Calculated properties

a single Cr adatom at a close-packed step of Rh(100) by DFT (PBEsol) (remark: the same calculation in r2SCAN+rVV10 missed its lab check on metal adatoms; functionals disagree on its spin) -> adsorption energy at the base of the step, with respect to an isolated atom (negative means binding) -4.693 eV
m-HfO2, pair made of H in an interstitial position and a Mg dopant on a Hf site (H_i–Mg_Hf), spin-polarized, total moment 0 μB at charge state +1 and 1 μB at charge state 0 by HSE06 hybrid DFT (remark: one charge is never the lowest (negative U); one vibration describes it poorly; the host also self-traps holes; such barriers missed their lab check, and real ones can be far lower) -> ΔEb for hole capture, q = 0 (classical, from potential energy curves along the configuration coordinate) 0.35 eV
Ga at an Ta site in a-Ni50Ta50, averaged over sites by r2SCAN meta-GGA (remark: not checked against measurements; a learned potential made the glass; only 2 sites gave a value; sites were chosen for an easy hop of the host's atom) -> attractive interaction energy with a neighbouring Ta vacancy (negative if repulsive) -0.04 eV, energy barrier for hopping into an adjacent Ta vacancy 0.31 eV
GaN (P63mc) with Hf on 6.25% of the Ga sites (2.7×10²¹ cm⁻³), periodic array of neutral dopants, at the undoped r2SCAN lattice, no spin-orbit coupling by r2SCAN meta-GGA (remark: not checked against measurements) -> theoretical band gap of the pristine host 2.327 eV
diamond(111) with one H on each top C atom, etch step (*C)3CH + H2O(g) → (*C)2CH(OH) + *CH (H2O breaking the C-C back bond), 0.88 nm² surface cell by transition-state theory on r²SCAN+rVV10 (remark: this method missed its lab check on barriers) -> common logarithm of the rate in s⁻¹ per empty site for crossing the barrier from the gas at 1 Torr and 25 °C -103.7, common logarithm of the rate in s⁻¹ per empty site for crossing the barrier from the gas at 1 Torr and 250 °C -57.9, common logarithm of the rate in s⁻¹ per empty site for crossing the barrier from the gas at 1 Torr and 600 °C -33.4, log base 10 of the per-second reaction rate constant of the adsorbed species at 25 °C -98.5
gaseous NbCl5(thf)⁺, doublet, cation of: pentachloro(tetrahydrofuran)niobium by ωB97X-D3(BJ) -> zero-point energy 3.473 eV
insertion reaction Ta(CH3)3Cl2 + GeH2 → Ta(GeH2Cl)(CH3)3Cl in the gas phase by ωB97X-D3(BJ) (remark: the bond is only partly broken in the product) -> Ta–Cl distance in the product (broken bond) 2.68 Å, product Mayer bond order for the broken tantalum–chlorine bond 0.42, length of the newly formed Ta–Ge bond in the product 2.81 Å, MBO(Ta–Ge) for the new bond in the product 0.46, length of the newly formed Ge–Cl bond in the product 2.29 Å, MBO(Ge–Cl) for the new bond in the product 0.75
heavily doped InSb (F-43m) with 3.12% substitution of Sb by Si ([Si] = 4.5×10²⁰ cm⁻³), without spin-orbit coupling, r2SCAN+rVV10 cell size and shape kept as before doping, periodically spaced neutral dopants by LAK on r²SCAN geometries (remark: not checked against measurements) -> distance of EF below the VB edge (undoped host, equal number of holes, jellium countercharge) 0.198 eV
vacant Si site near the boundary between HfSiO4 and a Si(001) substrate, 4.6 Å deep on the Si side of interface 1, upper Si(001)/HfSiO4, 4-fold Si-bonded site, Fermi level at the valence-band maximum of Si, relative to Si by r2SCAN meta-GGA (remark: one site in one model; a nearby site is lower; a lower state of another sort isn't counted; not checked against measurements) -> formation energy (q = +2) 3.50 eV, formation energy (q = 0) 3.17 eV, formation energy (q = -2) 4.50 eV
B1 PbSe, Hf dopant on a Pb site (Hf_Pb), chemical potentials referenced to the elemental phases by HSE06 hybrid DFT (remark: a hybrid suits this metal reservoir poorly; not checked against measurements) -> defect formation energy at mid-gap -2.41 eV, stable charge state q at midgap EF 2 e, formation energy at the VBM for charge state +2 -3.13 eV
Si vacancy near the SiO2/Si0.75Ge0.25(001) interface (Si0.75Ge0.25 strained to Si), d_int = 0.9 Å in Si0.75Ge0.25 (interface #1), 1NN shell: 2 O, 2 Si by r2SCAN meta-GGA (remark: one site in one model; shallow levels aren't counted; the defect moves or rebonds away from this site; includes a wider rearrangement of the stack) -> thermodynamically stable charge state for EF at the Si0.75Ge0.25 valence band maximum 0.00 e, stable charge state for the Fermi level at the Si0.75Ge0.25 conduction band minimum -1 e
aqueous [Zn(C5H10NO2S)(H2O)3]⁺, octahedral, singlet, ligand bound by 1 amine N, 1 carboxyl O and 1 thioether S; ligand, in any protonation state: L-methioninate by B3LYP-D4/C-PCM with no outer waters -> O–H bond length for the most positively charged H 0.971 Å, zero-point energy (ZPE) 603.9 kJ/mol, ligancy of Zn 6
atomic H adsorbed on Si-terminated Mo3Si(110) precovered with 14.8 Si per nm², 1.35 nm² cell by r²SCAN+rVV10//rev-vdW-DF2 (remark: the same calculation in rev-vdW-DF2 missed its lab check on clean surfaces; the surface itself rearranges; the layer has a lower arrangement that the search missed) -> formation energy with H2(g) as the reference state -0.20 eV, coverage-induced change in adsorption energy from the clean surface (positive if weaker) -0.06 eV
hydroxylated wurtzite ZnO(10-10), with 3.0 terminal OH, 3.0 bridging OH and 3.0 H2O per nm², reaction O-H* + InMe3 → O-InMe2* + CH4 (first ligand exchange), 1.34 nm² cell by RPBE//r²SCAN+rVV10 (remark: r2SCAN+rVV10 missed its lab check on barriers; other bonds change too) -> activation energy from the adsorbed state 0.50 eV, overall energy barrier including desorption (largest rise from any state to a later one) 0.66 eV
beta-Si3N4, Re dopant on a Si site (Re_Si), charge +1, spin 1, about Cs symmetry, nucleus: Si with 4 N at 1.72 to 1.74 Å, 3.09 Å from the atom with the most spin, mean of 2 alike by HSE06 hybrid DFT -> net unpaired spin inside the atomic Voronoi polyhedron 0.014 electrons, Ns↑ − Ns↓ in the atom's PAW sphere 0.002 electrons, PAW-sphere p spin population of the atom 0.003 electrons, d-orbital spin population in the atom's PAW sphere 0.004 electrons
the aqueous cleavage of the Zn-S bond of Zn(OH)(H2O)2-SH (a cluster model of ZnS) by water, 3 further explicit waters, in pure water, hydrolysis by r²SCAN-D4/SMD//B3LYP-D4 (remark: this method missed its lab check; the metal has fewer neighbors than in many solids, so may react far more easily than its film; the metal may hold too few waters; ωB97M-V's barriers on metals are below measured ones) -> overall free-energy barrier ΔG‡ (25 °C, largest climb from the reactants or any earlier minimum) 63.7 kJ/mol, log10(k_Eyring/s⁻¹) per bond at 25 °C in pure water 1.6
Si [#227], N_Si at the perfect screw dislocation, Burgers vector 1/2⟨110⟩, line along ⟨110⟩, core structure: glide set, reconstructed with a double period, one defect per 15.4 Å of line by dielectric-dependent r²SCAN hybrid on r²SCAN geometries (remark: the same calculation in r2SCAN missed its lab check; the clean core has a lower form, which was corrected for) -> defect–dislocation binding energy for q = 0, positive for attraction 1.59 eV
a bilayer of GaSe-type Ga2SSe (S-Ga-Ga-Se from the bottom) on ZrS2 in AbC CaaC stacking, sites lettered from the bottom, anions in capitals, strained to a common lattice by rev-vdW-DF2 (remark: not checked against measurements; sensitive to the choice of valence shells) -> energy relative to AbC AbbA stacking 75.14 meV per unit cell, interlayer distance between facing atomic planes 3.587 Å
a-InGaZnO4 with 6.9 surface OH sites per nm², band of the bend of OH bonded to Ga (one mode per cell) at the reacting site after the step O-SiH2(NEt2)* + H2O → O-SiH2(OH)* + HNEt2 (earlier: SiH2(NEt2)2 binds at O-H and loses NEt2 as HNEt2), cell area 1.2 nm² by rev-vdW-DF2 (remark: not checked against measurements; one small patch, and a learned potential made the glass; the product may have lower forms) -> per-cell infrared absorption intensity for light polarized normal to the surface 10 km/mol
reactant complex (RC) of the protolysis MoCl2F2(g) + HF(g) → MoClF3(g) + HCl(g), triplet electronic state by ωB97X-D3(BJ) -> separation of the hydrogen and chlorine atoms between which the reaction forms a bond 2.48 Å, Mayer bond order (MBO) of the H–Cl bond created during the reaction 0.04
hydroxylated α-Al2O3(0001), with 15.3 bridging OH per nm², reaction O-AlEt2* + O3 → O-AlEt(OOOEt)* (oxidant's insertion; following O-H* + AlEt3 → O-AlEt2* + C2H6; the grafted Al is bonded to one O and one OH of the surface), 1.37 nm² cell by rev-vdW-DF2//r²SCAN+rVV10 (remark: not checked against measurements) -> ΔE_rxn from the separated reactants to the product -3.71 eV
CH2CH2OH adsorbed on Ru(0001) precovered with 1.3 hfac per nm², 1.59 nm² cell, hfac: hexafluoroacetylacetonate by r²SCAN+rVV10//rev-vdW-DF2 (remark: the same calculation in rev-vdW-DF2 missed its lab check on clean surfaces; the clean surface's cell may differ in width) -> coverage-induced change in adsorption energy from the clean surface (positive if weaker) -0.36 eV
aqueous Hf(OH)3-OHf(OH)3 + H3PO4 reaction (Hf–O cleavage, HfO2 cluster model), no extra explicit H2O, [etchant] = 1 M, pathway where the new group coordinates to the metal first by PBE0-D3(BJ)/SMD//B3LYP-D4 (remark: this method missed its lab check; in ωB97M-V/SMD it lies below a neighboring minimum, so is no barrier from that side; includes the metal's uptake of water; the metal may hold too few waters; forms with a further bridge, which can be much lower, were left out) -> ΔG‡(TS1) vs. separated reactants (Hf–O formation, 25 °C) -30.8 kJ/mol, ΔG of TS2 vs. separated reactants (H transfer, 25 °C) -37.3 kJ/mol, ΔG(separated reactants → H-transfer TS3) at 25 °C -62.0 kJ/mol
the reaction CH2CH(O)CCH* → CHCCH(CH)O* + H* on Ir(100) by optB88-vdW//rev-vdW-DF2 (remark: not checked against measurements) -> ΔE_rxn (species adsorbed separately) -0.11 eV